Calculated properties

* LaY2Tl3S3TeSe2 (space group Cm): r2SCAN meta-GGA hole effective mass (harmonic mean over directions) 0.399 m0, highest Γ-point phonon frequency of the simulation cell 232.3 cm-1, ΔE_mix vs. Cm La3Tl3S3TeSe2 and Cm Y3Tl3S3TeSe2 5.905 meV/atom
* rhombohedral CdSn3SSe3 (space group R3m, No. 160): DFT-LDA (remark: doubtful: the gap is so narrow that the bands may be inverted) hole effective mass (harmonic mean over directions) 0.262 m0
* Ti4Ni3PtGe4 (space group P-43m): DFT-LDA hole effective mass (harmonic mean over directions) 0.783 m0
* triclinic TlPS2Se2 (space group P1, No. 1): DFT-LDA (remark: doubtful) hole effective mass (harmonic mean over directions) 0.516 m0
* PbCd5Te6 (space group R3): optPBE-vdW hole effective mass (harmonic mean over directions) 0.735 m0
* tetragonal ordered Sr0.25Ba0.75S (space group P4/mmm, No. 123): vdW-DF hole effective mass (harmonic mean over directions) 0.604 m0
* CuAlSTe (space group I212121): DFT (PBEsol) hole effective mass (harmonic mean over directions) 0.321 m0, polycrystalline shear modulus in the Voigt-Reuss-Hill approximation 28.78 GPa, Hill Young's modulus EH 75.98 GPa, Poisson's ratio (Hill) 0.320, longitudinal sound speed in the polycrystalline material 4.814 km/s, transverse sound velocity vt of the polycrystalline aggregate 2.476 km/s
* trigonal Nb2YK3O8 (space group P-3m1, No. 164): r2SCAN meta-GGA hole effective mass (harmonic mean over directions) 3.246 m0
* orthorhombic Cu2SiTe3 (space group Cmc2_1, No. 36): DFT (PBEsol) (remark: doubtful: the gap is so narrow that the bands may be inverted) hole effective mass (harmonic mean over directions) 0.189 m0
* trigonal Cd7CaO8 (space group P3m1, No. 156): vdW-DF2 (remark: doubtful: the gap is so narrow that the bands may be inverted) hole effective mass (harmonic mean over directions) 0.261 m0
* tetragonal SnGaAuS4 (space group I-4, No. 82): mBEEF (remark: doubtful) hole effective mass (harmonic mean over directions) 0.476 m0
* SbScO3 (space group R3m): vdW-DF-cx hole effective mass (harmonic mean over directions) 1.671 m0, highest Γ-point phonon frequency of the simulation cell 718.1 cm-1
* trigonal ZnHgCaS3 (space group P3m1, No. 156): r2SCAN meta-GGA hole effective mass (harmonic mean over directions) 0.535 m0
* monoclinic HfSe2IBr (space group C2, No. 5): rVV10 hole effective mass (harmonic mean over directions) 1.328 m0, polycrystalline shear modulus in the Voigt-Reuss-Hill approximation 12.17 GPa, Hill Young's modulus EH 30.89 GPa, highest Γ-point phonon frequency of the simulation cell 287.3 cm-1, ΔE_mix vs. C2/m HfSe2I2 and C2/m HfSe2Br2 9.102 meV/atom, Poisson's ratio (Hill) 0.269
* tetragonal ordered Sn0.25Ge0.125Si0.625 (space group P-42m, No. 111): r2SCAN meta-GGA hole effective mass (harmonic mean over directions) 0.156 m0
* tetragonal BiLi3S4 (space group I-42m, No. 121): HSE06 hybrid DFT hole effective mass (harmonic mean over directions) 0.669 m0, polycrystalline shear modulus in the Voigt-Reuss-Hill approximation 13.71 GPa, Hill Young's modulus EH 35.65 GPa, elastic tensor component C11 39.26 GPa, elastic tensor component C12 23.79 GPa, elastic tensor component C13 25.07 GPa
* rhombohedral ordered PbS0.2Te0.8 (space group R3m, No. 160): DFT (PBEsol) (remark: doubtful: the gap is so narrow that the bands may be inverted) hole effective mass (harmonic mean over directions) 0.664 m0
* monoclinic VNbIn2O8 (space group P2, No. 3): LAK (remark: doubtful) hole effective mass (harmonic mean over directions) 1.373 m0
* rhombohedral caesium tantalate (CsTaO3) (space group R-3, No. 148): revTPSS hole effective mass (harmonic mean over directions) 1.597 m0
* triclinic Ru3As7P5 (space group P1, No. 1): DFT (PBEsol) (remark: doubtful) hole effective mass (harmonic mean over directions) 0.468 m0
* PbZnSSe (space group P3m1): optB86b-vdW hole effective mass (harmonic mean over directions) 0.820 m0
* Rb2Ra2S2O (space group Cm): r²SCAN+D4 (remark: doubtful) hole effective mass (harmonic mean over directions) 1.292 m0
* tetragonal NaRb5S2Te (space group P4/mmm, No. 123): DFT (PBEsol) (remark: doubtful) hole effective mass (harmonic mean over directions) 2.145 m0
* triclinic ordered Al0.5Ga1.5Te3 (space group P1, No. 1): LMBJ hole effective mass (harmonic mean over directions) 0.667 m0